Simulation summary

- reaction Ni(iPr-dad)2* → Ni(CH3CH(CH3)NCHCHNC(CH3)CH3)(iPr-dad)* + H* on Ni/Si-terminated NiSi(111) precovered with 3.9 Cl per nm², 1.54 nm² cell, iPr-dad: 1,4-diisopropyl-1,4-diazabutadiene: harmonic transition-state theory on RPBE//rev-vdW-DF2 (remark: the layer rearranges into a higher form than its reference, and a lower one may exist; the search may have missed a lower arrangement of the layer; any barrier to entering the layer is left out; may be too fast, as any rise to the separated fragments isn't counted) log10 of the reaction probability per collision from the gas (300 °C, if the layer doesn't block it) -21.3
- monoclinic HfO2 (space group P21/c), Zr-Nb pair (Zr_Hf–Nb_Hf), charge 0, spin 1/2, about C1 symmetry, nucleus: Hf with 7 O at 2.05 to 2.25 Å, 3.45 Å from the atom with the most spin: HSE06 (remark: hardly checked against measurements for such a metal; the isotropic part lacks core polarization) principal ¹⁷⁷Hf hyperfine value (smallest in size) 6.73 MHz, principal ¹⁷⁷Hf hyperfine value (middle in size) 7.12 MHz, principal ¹⁷⁷Hf hyperfine value (largest in size) 7.32 MHz
- bilayer of α-In2Se3-type Al2Te3 (fourfold side down) in AbBcA AbBcA stacking, registry given bottom first, anions in caps: rev-vdW-DF2 (remark: not checked against measurements; rough, as the gap is nearly or fully closed; sensitive to the choice of valence shells) energy relative to AbBcA BcCaB stacking 98.58 meV per unit cell, interlayer spacing between the facing atomic planes 4.191 Å
- isolated Fe atom adsorbed on diamond(111) capped by a full monolayer of H, one per top C atom: GGA-PBEsol (remark: the same calculation in r2SCAN+rVV10 missed its lab check on barriers) hopping diffusion barrier in the easiest direction 0.012 eV
- NH2NH on the Ru(0001) surface at a trimethylenemethane precoverage of 2.9 nm⁻², 1.02 nm² cell, tmm: trimethylenemethane: rev-vdW-DF2 net Bader charge on the adsorbate -0.33 e, work function change on adsorption -0.36 eV, highest harmonic wavenumber of the adsorbate 3313 cm-1
- antipolar orthorhombic (Pbca) HfO2 with Mg on 6.25% of the cation sites and compensating vacancies on 3.12% of the O sites, clamped to the polar phase's (001) plane at -2% biaxial strain, in its own lowest orientation, one quasi-random Hf30Mg2O62 cell: HSE06 on r2SCAN+rVV10 geometries (remark: not checked against measurements) highest filled level relative to the polar Pca21 film's (aligned at the anions) -0.17 eV, lowest empty level relative to the polar Pca21 film's (aligned at the anions) -0.04 eV
- InGaZnO4 (space group P2/m), Al on Ga's site next to a vacancy of Ga, with its cations ordered, net spin 1 μB at charge -2 and 0 μB at charge -3, in a metastable form at charge -3: r²SCAN (remark: the carrier changes its orbital on the way; from an extrapolated curve; such barriers missed their lab check, and real ones can be far lower) classical capture barrier from the configuration-coordinate curves (hole capture at charge -3) 0.15 eV
- gaseous RuH(iPr-amd)(CO)2⁻, doublet, anion of: dicarbonyl(N,N'-diisopropylacetamidinato)hydridoruthenium: ωB97X-D3(BJ) largest C-Ru-H angle 88 degrees, smallest C-Ru-N angle 105 degrees, largest C-Ru-N angle 156 degrees, smallest H-Ru-N angle 100 degrees, largest H-Ru-N angle 158 degrees, N-Ru-N angle 60 degrees
- H-terminated Ge(110) (one H per surface Ge atom), etch step (*Ge)(*GeH)2Ge• + CHF3(g) → (*Ge)(*GeH)2GeF + CHF2(g) (the dangling bond taking F from CHF3), cell area 1.36 nm²: r2SCAN+rVV10 (remark: its k-points omit Γ, so the gap may be too wide) computed gap of the thin slab with its surface states (before the step) 0.81 eV, computed gap of the thin slab with its surface states (at the transition state) 0.88 eV, computed gap of the thin slab with its surface states (after the step, with any gaseous product gone) 2.13 eV
- amorphous In-Zn-O with In:Zn = 2:1, In atom (with a share of the trapped electrons; neighbours O at 2.18, 2.19, 2.24 and 2.33 Å; nearest metal In at 3.14 Å; 2.86 Å from the defect) at interstitial H (charge -1; as a hydroxyl; nearest metals Zn at 2.3 Å, In at 2.5 Å, In at 2.7 Å, In at 2.8 Å and In at 2.9 Å): HSE06 ΔSCF on r2SCAN geometries (remark: not checked against measurements; a learned potential made the glass; it may ionize in a larger cell; metals trap two of the electrons, and in HSE06 such forms are almost never as stable as charge +1; without the cell's charged background, about 0.2 eV higher per unit of positive charge) core-level In 3d binding-energy shift (relative to its element's mean in the defect-free film) -0.13 eV
- amorphous In-Ga-O with In:Ga = 2:1, In atom (bonded to 6 O at 2.10 to 2.26 Å), pristine, quenched model 4: LAK on r2SCAN geometries (remark: such values missed their lab check, which had only other elements; a learned potential made the glass) quadrupole coupling C_Q of ¹¹⁵In -159 MHz
- wet-etch step in which HF in water breaks the In-N bond of the InN cluster model In(OH)2(H2O)-NHIn(OH)2(H2O), microsolvated by 3 extra waters, 1 mol/L etchant, metal binds the entering ligand first: ωB97M-V/SMD//B3LYP-D4 (remark: this method missed its lab check; the change with temperature is unreliable; the metal has fewer neighbors than in many solids, so may react far more easily than its film; the metal may hold too few waters; ωB97M-V's barriers on metals are below measured ones; forms with a further bridge, which can be much lower, were left out) Gibbs energy barrier at 80 °C (largest rise from the reactants or any minimum reached first) 59.0 kJ/mol, log10 of the Eyring rate per bond in s⁻¹ (80 °C, 1 mol/L of etchant) 4.1
- reaction Hf(N(CH3)2)2(NH3)(Cp)* → Hf(N(CH3)2)2(Cp)* + NH3* on Hf/N-terminated HfN(100): harmonic transition-state theory on r2SCAN+rVV10//rev-vdW-DF2 (remark: the same calculation in rev-vdW-DF2 missed its lab check on barriers) log10 of the forward rate constant in s⁻¹ (200 °C) 10.9, log10 of the forward rate constant in s⁻¹ (300 °C) 11.6, log10 of the forward rate constant in s⁻¹ (400 °C) 12.0, log10 of the backward rate constant in s⁻¹ (300 °C, per site at unit coverages) 3.4
- hydroxylated α-quartz SiO2(10-10) with 7.6 vicinal silanols nm⁻², etch step (*O)3SiF + HF(g) → (*O)2SiF2 + *OH (HF breaking the Si-O back bond, with a neighbouring group of the surface as the proton's relay), cell area 1.31 nm²: transition-state theory on HSE06-D3(BJ)//r2SCAN+rVV10 (remark: r2SCAN+rVV10 missed its lab check on barriers) log10 of the rate of crossing the barrier in s⁻¹ (from the gas at 1 Torr, per free site, 250 °C) -10.6, log10 of the rate of crossing the barrier in s⁻¹ (from the gas at 1 Torr, per free site, 600 °C) -5.6, log10 of the rate constant of crossing the barrier in s⁻¹ (from the adsorbed state, 25 °C) -19.9, log10 of the rate constant of crossing the barrier in s⁻¹ (from the adsorbed state, 250 °C) -6.2, log10 of the rate constant of crossing the barrier in s⁻¹ (from the adsorbed state, 600 °C) 1.0
- gas-phase proton-transfer reaction In(CH3)2Cl + HCl → In(CH3)Cl2 + CH4: transition-state theory with Eckart tunneling on r2SCAN-D4//ωB97X-D3(BJ) (remark: the same calculation in ωB97M-V missed its lab check on rates) log10 of the rate constant in cm³ molecule⁻¹ s⁻¹ (100 °C, high-pressure limit) -15.5, log10 of the rate constant in cm³ molecule⁻¹ s⁻¹ (200 °C, high-pressure limit) -15.0, log10 of the rate constant in cm³ molecule⁻¹ s⁻¹ (300 °C, high-pressure limit) -14.6, log10 of the rate constant in cm³ molecule⁻¹ s⁻¹ (400 °C, high-pressure limit) -14.3
- Cl diffusion along the Σ5 (210)[001] symmetric tilt grain boundary in fcc Ag: GGA-PBEsol (remark: the same calculation in r2SCAN missed its lab check; may depend on the cell's width) activation energy in the easiest direction minus the bulk's -0.83 eV, activation energy in the easiest direction minus the bulk's, plus the segregation energy -1.51 eV
- Ta4N3 (space group I4/mmm), interstitial F atom, another low-energy configuration, substitutional F on the N sublattice with the ejected N left off-lattice, F with 5 Ta and 4 N neighbors and 0.66 Å from the closest N site of the perfect crystal: r²SCAN Bader charge of F -0.86 e, Bader volume of F 8.3 Å³
- rock-salt MgO, N-N pair (N_O–N_O), charge +3, spin 1/2, about C2v symmetry, nucleus: Mg with 4 O at 1.89 to 2.11 Å and 2 N at 1.98 to 2.54 Å, 2.54 Å from the atom with the most spin, mean of 2 alike: r2SCAN on HSE06 geometries quadrupole coupling eQVzz/h of ²⁵Mg -6.03 MHz, net spin on the atom (in its Voronoi cell) 0.025 electrons
- ordered Hf0.5Zr0.5O2 (space group Pc), H-Y pair (H_i–Y_Zr), total magnetic moment 1 μB for q = -1 and 0 μB for q = -2, metastable configuration at q = -2: r²SCAN (remark: one charge is never the lowest (negative U); the host also self-traps holes; such energies were too low in their lab check) vertical emission energy if radiative (hole capture at charge -2) 0.26 eV
- H_i near the a-La2O3/a-SiO2 interface, depth of 4.0 Å in amorphous La2O3 from interface 1, 1 O neighbor(s) in charge state +2, 2 La neighbor(s) in charge state -1: HSE06 (remark: one site in one model; its depth differs with its charge; this method missed its lab check) transition level above valence band of amorphous La2O3 (+1/-1) 3.23 eV, transition level below conduction band of amorphous La2O3 (+1/-1) 1.49 eV, transition level above valence band of amorphous SiO2 (+1/-1) 5.35 eV, transition level below conduction band of amorphous SiO2 (+1/-1) 2.12 eV
- hydroxyl-covered (0001) face of alpha-Al2O3 with 15.3 bridged OH groups/nm², band of the O-H stretch of hydrogen-bonded OH bonded to two Al (one mode per cell) at the reacting site after the step O-H* + O-Hf(OH)3* → (O)2Hf(OH)2* + H2O (earlier: HfCl4 binds at O-H and loses Cl as HCl, then H2O replaces the grafted group's Cl with OH, releasing HCl (three times)), 1.4 nm² surface cell: rev-vdW-DF2 (remark: such values missed their lab check in r2SCAN+rVV10; the product may have lower forms) harmonic wavenumber 3359 cm-1
- the gas-phase ligand exchange WO2Cl2 + GeH4 → WH(O)2Cl + GeH3Cl: PW6B95-D3(BJ)//ωB97X-D3(BJ) (remark: not checked against measurements) activation enthalpy at 298 K (from separated reactants, singlet path) 112.6 kJ/mol
- solid Al(C9H15N2)2(Me) (C9H15N2 has SMILES CC(C)(C)NCc1ccc[n-]1), molecular solid, space group: P21/c, formula units per primitive cell: 8: r2SCAN+rVV10//rev-vdW-DF2 (remark: the same calculation in rev-vdW-DF2 missed its lab check on differences between like compounds) static sublimation energy (no vibrations) 140.5 kJ/mol, sublimation enthalpy at 298 K (estimated as the static energy minus 2RT) 135.6 kJ/mol
- the reaction HI* → H* + I* on Rh(111) precovered with 1.9 (EtCp) per nm², 1.57 nm² cell: r2SCAN+rVV10//rev-vdW-DF2 (remark: not checked against measurements; the slab's lower magnetic state isn't used) reaction energy (each species adsorbed separately) -2.34 eV
- baddeleyite (ZrO2), Mo substitutional on Zr, charge 0, spin 1, about C1 symmetry, nucleus: Zr with 7 O at 2.06 to 2.26 Å, 3.45 Å from the atom with the most spin: HSE06 (remark: hardly checked against measurements for such a metal; the isotropic part is numerically unsure by about 3 MHz; the isotropic part lacks core polarization) principal ⁹¹Zr hyperfine value (smallest in size) -3.89 MHz, principal ⁹¹Zr hyperfine value (middle in size) -4.34 MHz, principal ⁹¹Zr hyperfine value (largest in size) -5.28 MHz
- TiC (space group Fm-3m), interstitial I atom, lowest-energy site, I kicks out C and occupies its site, I coordinated by 6 Ti and 13 C, host C displaced off-lattice, I referenced to HI with H2 as by-product: r2SCAN+rVV10 on rescaled r2SCAN geometries (remark: not checked against measurements; the small cell strains the interstitial, raising its energy) solution energy (without zero-point energy) 9.70 eV, solution energy (with zero-point energy from r2SCAN) 9.74 eV
- zinc-blende GaP (space group F-43m), N on P's site next to Si on Ga's site, charge 0, spin 1/2, about Cs symmetry, nucleus: Si with 1 N at 1.83 Å and 3 P at 2.32 to 2.33 Å, part of the defect and with the most spin: DD-PBE0 on HSE06 geometries (remark: probably depends on the cell's size) net spin on the atom (in its Voronoi cell) 0.107 electrons
- β-Ga2O3 (space group C2/m), Sr substitutional on Ga, charge +2, spin 3/2, on the Ga site with 6 O at a mean 2.00 Å, about Cs symmetry, nucleus: Ga with 4 O at 1.81 to 1.87 Å, 3.89 Å from the atom with the most spin, mean of 2 alike: r2SCAN on HSE06 geometries (remark: a lower, rearranged state exists; a state with opposed spins is lower; the ground state is unsure; the sign means little, as η is near 1) quadrupole coupling eQVzz/h of ⁶⁹Ga -29.5 MHz
- aqueous conversion of [Hf(C9H6NO)(OH)3(H2O)] (distorted octahedral, singlet, ligand bound by 1 phenolic O and 1 ring N) to [Hf(C9H6NO)(OH)3(H2O)2] (octahedral, singlet, ligand bound by 1 phenolic O), balanced by liquid water; ligand, in any protonation state: 8-hydroxyquinolinate: r2SCAN-D4/SMD//B3LYP-D4 with no outer waters (remark: not checked against measurements) standard Gibbs energy change at 25 °C 14.2 kJ/mol
- amorphous In-Ga-Zn-O (In:Ga:Zn = 2:1:1), In atom (bonded to 6 O; 3.62 Å from the defect) at an O vacancy (charge 0; the missing O was bonded to 1 In and 2 Ga; nearest metals In at 1.6 Å, Ga at 1.7 Å, Ga at 2.2 Å, Zn at 3.4 Å and Zn at 3.5 Å): LAK on r2SCAN geometries (remark: such values missed their lab check, which had only other elements; a learned potential made the glass) quadrupole coupling C_Q of ¹¹⁵In -123 MHz
- Si-H bond scission in SiF3-H by HF2⁻ with NH4⁺ in water, associative mechanism, not the lowest pathway located, 3 additional explicit waters, preformed etchant complex at 1 mol/L: LC-ωPBE-D3(BJ)/SMD//B3LYP-D4 (remark: this method missed its lab check; rough, as a constrained structure stands in for a saddle) Gibbs energy barrier at 25 °C (largest rise from the reactants or any minimum reached first) 33.5 kJ/mol
- Si(100)-(2×1) with 0.5 ML NH2 and 0.5 ML H (one of each on every dimer, NH2 all on one side of the row), band of the scissor of NH2 bonded to Hf and Si (one mode per cell) at the reacting site after the step N-H* + Hf(NEtMe)4 → N-Hf(NEtMe)3* + HNEtMe, 1.2 nm² surface cell: r2SCAN+rVV10 (remark: not checked against measurements; the product may have lower forms) infrared intensity (per cell, field normal to the surface) 1.7 km/mol